Computed values

When B4As3P (space group P-43m, cubic) is calculated with MACE-MPA-0 (machine-learned potential), the Hill shear modulus is 83.45 GPa, the Hill Young's modulus EH is 215.8 GPa, the elastic stiffness constant C11 is 247.3 GPa, the elastic stiffness constant C12 is 137.2 GPa, the elastic stiffness constant C44 is 110.3 GPa and the polycrystalline Poisson's ratio ν (Hill average) is 0.293. When AlN (space group Fm-3m) (-1.5% uniaxial strain along [001]) is calculated with rVV10, the orientationally averaged effective hole mass (harmonic average) is 0.598 m0, the E_strained − E_unstrained is 1.924 meV/atom and the axial stress under uniaxial loading (tensile positive) is -4.876 GPa. When Ag2HgGeS4 (space group I-42m) is calculated with DFT (r2SCAN), the computed lowest direct bandgap is 0.522 eV. When TiAl3 (space group Fm-3m, cubic) is calculated with DFT (r2SCAN), the R(589 nm) is 75.46 %, the refractive index at a wavelength of 589 nm is 1.771, the optical constant k at λ = 589 nm is 4.603, the refractive index at a wavelength of 193 nm is 0.667 and the optical constant k at λ = 193 nm is 2.786. We ran DFT (PBEsol) on FeCuSe3 (space group R-3, rhombohedral) and found that its density is 6.917 g/cm³, its mean distance to the closest neighbouring atom is 2.364 Å, its lattice parameter along the a axis is 6.242 Å, its length of lattice vector c is 15.21 Å and its ⟨dNN⟩ (Se site, 4-fold coordination) is 2.436 Å. We ran DFT (r2SCAN) on MgSnS2 (space group P4/nmm) (on the lattice of MgSnSe2) (remark: doubtful) and found that its optical absorption threshold at 10 per micron is 1.746 eV and its optical constant k at λ = 589 nm is 0.973. We ran MACE-MPA-0 (machine-learned potential) on NbVPt6 (space group P4/mmm) and found that its average volume per atom is 16 Å³ per atom. We ran MS2 on Zr2AuIn3 (space group R-3m) and found that its computed E_gap is 0.0 eV. When C5Cl3BrOS (space group P21/c) is calculated with r²SCAN+rVV10, the computed E_gap is 3.0 eV. When C4H3OsO4P (space group Cc, monoclinic) is calculated with rev-vdW-DF2 (remark: doubtful), the orientationally averaged effective hole mass (harmonic average) is 7.445 m0. When BaNiCu2 (space group R3m, rhombohedral) (-1% biaxial strain in the (0001) plane) is calculated with MACE-MPA-0 (machine-learned potential), the average volume per atom is 21 Å³ per atom. We ran MACE-MPA-0 (machine-learned potential) on Sc2AlSb (space group Cmcm) and found that its formation enthalpy is -0.6 eV per atom.